Computed values

| Crystal | Space group | System | Theory | Remark | Calculated E_g^dir [eV] |
|---|---|---|---|---|---|
| ordered Cd0.25Zn0.75Te | Cm, monoclinic | - | hybrid DFT (HSE06) | - | 1.868 |
| CdHgTe2 | I-42d | (110) surface, 11.5 Å film | hybrid DFT (HSE06) | - | 1.482 |
| Ta3Zn2N (tantalum zinc nitride) | P4132, cubic | (001) surface plane, 5.2-Å-thick slab | hybrid DFT (HSE06) | doubtful: the gap is so narrow that the bands may be crossed or inverted | 0.253 |
| InGa4As4Sb | Imm2 | - | HSE12 | - | 0.930 |
| PbZnTe2 (lead zinc telluride) | P3m1, trigonal | atomically thin sheet, 1 monolayer | evGW0@r2SCAN | - | 2.893 |
| In2S2Se | R-3m, rhombohedral | atomically thin sheet, 2-layer slab | DFT (LDA) | doubtful: the cells may differ in a second way, such as a distortion that only some of them made, so their differences needn't come from the stated change | 1.088 |
| HgBiAs | P3m1 | (11-20) surface, 6.1 Å film | DFT (LDA) | - | 0.618 |
| SeTeZr | P21/m, monoclinic | atomically thin sheet, 2-layer slab | HSE06+D3(BJ) | - | 0.455 |
| Cd5S2Se3 | R3m | - | vdW-DF3-opt2 | - | 0.389 |
| ordered In0.8Ga0.2As0.8Sb0.2 | Imm2, orthorhombic | (100) surface plane, 8.6-Å-thick slab | hybrid DFT (HSE06) | - | 1.197 |
| SnGe2 (tin germanide) | Imma, orthorhombic | (100) surface plane, 8.4 Å thick hydrogen-passivated film | HSEsol | - | 1.481 |
| InSSb | C2/m, monoclinic | atomically thin sheet, 4-layer slab | r2SCAN+D4 | - | 1.546 |